YScAl in P-62m
functional: r2SCAN
reflectivity (450 nm): 42 %
reflectivity (550 nm): 51 %
reflectivity (633 nm): 58 %
reflectivity (650 nm): 58 %

hexagonal Hf6CuIn2 in P-62m, #189
functional: r2SCAN
reflectivity (450 nm): 48 %
reflectivity (550 nm): 56 %
reflectivity (633 nm): 56 %
reflectivity (650 nm): 55 %

rhombohedral Ir4ZnAl3 in R-3m, #166
functional: r2SCAN
reflectivity (450 nm): 41 %
reflectivity (550 nm): 45 %
reflectivity (633 nm): 47 %
reflectivity (650 nm): 48 %

YPt2O4 in I41/a
functional: r2SCAN
reflectivity (450 nm): 15 %
reflectivity (550 nm): 11 %
reflectivity (633 nm): 22 %
reflectivity (650 nm): 25 %

tetragonal Mg3Pt2Ag in P4/mmm, #123
functional: r2SCAN
reflectivity (450 nm): 64 %
reflectivity (550 nm): 68 %
reflectivity (633 nm): 74 %
reflectivity (650 nm): 75 %

monoclinic ScZrNiSi2 in C2/m, #12
functional: r2SCAN
reflectivity (450 nm): 42 %
reflectivity (550 nm): 48 %
reflectivity (633 nm): 49 %
reflectivity (650 nm): 49 %

hexagonal SrRhGa3 in P63/mmc, #194
functional: r2SCAN
reflectivity (450 nm): 46 %
reflectivity (550 nm): 47 %
reflectivity (633 nm): 60 %
reflectivity (650 nm): 61 %

hexagonal BaHg2 in P6/mmm, #191
functional: r2SCAN
reflectivity (450 nm): 36 %
reflectivity (550 nm): 48 %
reflectivity (633 nm): 60 %
reflectivity (650 nm): 62 %

tetragonal TaNiPd2 in I4/mmm, #139
functional: r2SCAN
reflectivity (450 nm): 59 %
reflectivity (550 nm): 57 %
reflectivity (633 nm): 55 %
reflectivity (650 nm): 54 %

orthorhombic CuZnAl in Imm2, #44
functional: r2SCAN
reflectivity (450 nm): 69 %
reflectivity (550 nm): 76 %
reflectivity (633 nm): 76 %
reflectivity (650 nm): 76 %

HfTaGa in Fmmm
functional: r2SCAN
reflectivity (450 nm): 48 %
reflectivity (550 nm): 49 %
reflectivity (633 nm): 50 %
reflectivity (650 nm): 50 %

tetragonal Y2Ir3PtSi4 in P-4m2, #115
functional: r2SCAN
reflectivity (450 nm): 39 %
reflectivity (550 nm): 50 %
reflectivity (633 nm): 56 %
reflectivity (650 nm): 56 %

Y8InSe4 in I4/m
functional: r2SCAN+rVV10
reflectivity (450 nm): 38 %
reflectivity (550 nm): 42 %
reflectivity (633 nm): 45 %
reflectivity (650 nm): 45 %

InCr2S4 in Fd-3m
functional: r2SCAN
reflectivity (450 nm): 28 %
reflectivity (550 nm): 24 %
reflectivity (633 nm): 21 %
reflectivity (650 nm): 21 %

orthorhombic Zr4AuC2 in Cmcm, #63
functional: r2SCAN
reflectivity (450 nm): 39 %
reflectivity (550 nm): 40 %
reflectivity (633 nm): 44 %
reflectivity (650 nm): 46 %

rhombohedral Sc4Ru2GaSn in R-3m, #166
functional: r2SCAN
reflectivity (450 nm): 46 %
reflectivity (550 nm): 43 %
reflectivity (633 nm): 39 %
reflectivity (650 nm): 39 %

tetragonal MgRu3Si2 in P4/mmm, #123
functional: r2SCAN
reflectivity (450 nm): 42 %
reflectivity (550 nm): 37 %
reflectivity (633 nm): 32 %
reflectivity (650 nm): 33 %

cubic Ti3ON3 in I-43m, #217
functional: r2SCAN
reflectivity (450 nm): 35 %
reflectivity (550 nm): 31 %
reflectivity (633 nm): 22 %
reflectivity (650 nm): 21 %

monoclinic Hf4Ni2SbAs in Pm, #6
functional: r2SCAN
reflectivity (450 nm): 41 %
reflectivity (550 nm): 41 %
reflectivity (633 nm): 45 %
reflectivity (650 nm): 45 %

monoclinic Ca2LaNi2 in C2/c, #15
functional: r2SCAN
reflectivity (450 nm): 50 %
reflectivity (550 nm): 52 %
reflectivity (633 nm): 55 %
reflectivity (650 nm): 56 %

hexagonal Hf5PdSn3 in P63/mcm, #193
functional: r2SCAN
reflectivity (450 nm): 47 %
reflectivity (550 nm): 48 %
reflectivity (633 nm): 50 %
reflectivity (650 nm): 50 %

hexagonal La2Ni2GeSi in P-6m2, #187
functional: r2SCAN
reflectivity (450 nm): 43 %
reflectivity (550 nm): 46 %
reflectivity (633 nm): 47 %
reflectivity (650 nm): 48 %

orthorhombic Sc4IrPt3 in Pmmm, #47
functional: r2SCAN
reflectivity (450 nm): 22 %
reflectivity (550 nm): 55 %
reflectivity (633 nm): 64 %
reflectivity (650 nm): 65 %

tetragonal NbV2Sn in P4/mmm, #123
functional: r2SCAN
reflectivity (450 nm): 52 %
reflectivity (550 nm): 58 %
reflectivity (633 nm): 56 %
reflectivity (650 nm): 56 %